amorphous In-Zn oxide (In:Zn = 1:3), In atom (bonded to 6 O; 3.30 Å from the defect) at an O vacancy holding two H (charge 0; as two H on metals; the missing O was bonded to 2 In and 2 Zn; nearest metals Zn at 1.9 Å, Zn at 2.3 Å, In at 2.4 Å, In at 2.6 Å and Zn at 2.7 Å); r²SCAN (remark: not checked against measurements; a learned potential made the glass; includes a lasting rearrangement of the glass; with the core hole its sign may differ); initial-state chemical shift of the In 1s binding energy from its mean in the defect-free film: -0.23 eV; In 1s binding energy shift in the initial-state approximation, relative to the same atom without the defect: 0.01 eV
low-cristobalite SiO<sub>2</sub>(101) with 4.9 single silanol groups per square nanometre, reaction O-Hf(NEtMe)(OH)2* + H2O → O-Hf(OH)3* + HNEtMe (co-reactant's ligand exchange; following O-H* + Hf(NEtMe)4 → O-Hf(NEtMe)3* + HNEtMe and then O-Hf(NEtMe)3* + H2O → O-Hf(NEtMe)2(OH)* + HNEtMe and then O-Hf(NEtMe)2(OH)* + H2O → O-Hf(NEtMe)(OH)2* + HNEtMe; the grafted Hf is bonded to one O and one OH of the surface), periodic surface cell, 1.63 nm²; r2SCAN+rVV10; Bader net atomic charge on the reacting Hf atom, transition state: 2.71 e; Bader net atomic charge on the reacting N atom, transition state: -1.26 e; Bader net atomic charge on the reacting O atom, transition state: -1.25 e; Bader net atomic charge on the reacting H atom, transition state: 0.58 e
reaction Ti(N(CH3)2)4* → Ti(N(CH3)2)3* + N(CH3)2* on Si-terminated C54-TiSi2(111) precovered with 17.6 Ti per nm², cell cross-section 1.82 nm^2; optB88-vdW//rev-vdW-DF2 (remark: the same calculation in rev-vdW-DF2 missed its lab check on clean surfaces' barriers; the barrier may be too high, as the path starts above the reactants' lowest state; the program warned about an electronic state; the clean surface was searched harder than the layer; it binds differently on the clean surface); transition-state energy relative to that on the clean surface, both referenced to the gas phase: -1.34 eV
NiAl (space group Pm-3m), Fe on Ni's site; RPBE + defect scattering theory (remark: not checked against measurements; it's magnetic in only some functionals); dilute-limit defect resistivity per at.%: 4.31 μΩ cm per at.%